| formula | space group | case | theory | remark | result |
|---|---|---|---|---|---|
| zirconium nitride | Fm-3m, No. 225 | Co<sub>i</sub> defect | r2SCAN | - | Bader charge of Co 0.15 e; magnetic moment of Co 0.0 μB; relaxation volume 14.1 Å³; shortest Co-N distance 2.03 Å; shortest Co-Zr distance 2.25 Å |
| Ru(0001) with 6.0 Cl per nm² on its terrace | - | etch step *RuO + *Cl → RuOCl(g) (the Ru is an adatom, and takes Cl from the terrace), 1.01 nm² cell | RPBE//r2SCAN+rVV10 | not checked against measurements; a structure isn't fully relaxed | reaction energy (to the adsorbed product in its lowest form found) -0.63 eV |
| a single Ni adatom on bare AlN(10-10) | - | - | HSE06//r2SCAN+rVV10 | the same calculation in r2SCAN+rVV10 missed its lab check on barriers; assumes that the spin changes freely along the path; functionals disagree on its spin | hopping diffusion barrier in the easiest direction 0.301 eV; hopping diffusion barrier in the second easiest direction 1.332 eV |
| non-crystalline In–Ga–Zn oxide with [In]:[Ga]:[Zn] = 2:1:3 | - | In atom (bonded to 6 O at 2.12 to 2.31 Å), defect-free quenched configuration #2 | LAK on r2SCAN geometries | such values missed their lab check, which had only other elements; a learned potential made the glass; the sign means little, as η is near 1 | quadrupole coupling C_Q of ¹¹⁵In 153 MHz |
| the reaction Ru(tmm)* → Ru(CH2C(CH)CH2)* + H* on Al-terminated RuAl(100) | - | tmm: trimethylenemethane | RPBE//rev-vdW-DF2 | this method puts whole depositions too far uphill | reaction energy (each species adsorbed separately) 0.82 eV |
| Cl-for-Al substitution at the Σ5 (310)[001] symmetric tilt grain boundary in RhAl of CsCl type | - | solute concentration at the boundary of 1 atom/0.84 nm² | RPBE | not checked against measurements; the solute relaxes over 1 Å off that site | segregation energy from a substitutional site in bulk RhAl (negative if bound) (most stable site) -1.90 eV |
| polar o-phase (Pca21) HfO<sub>2</sub> (101) film with 8 layers of metal ions and vacuum on both sides | - | 1 by 2 cell, polar axis c, positive face gains 1 F⁻ and negative face has as many O swapped out for F per 73 Å² cell | LDA on r2SCAN+rVV10 geometries | not checked against measurements | energy of the crystal that it was cut from relative to the bulk monoclinic (P21/c) phase 48.6 meV per cation; vacuum level at the polarization's positive face minus that at its negative face -1.38 eV |
| Al vacancy on the Al/Hf-terminated (001) surface of CrB-type HfAl | - | bulk-truncated surface | PBEsol | not checked against measurements; this ideal face wouldn't be stable in equilibrium | effective formation energy (against the bulk, stoichiometric crystal at 300 °C) 0.83 eV |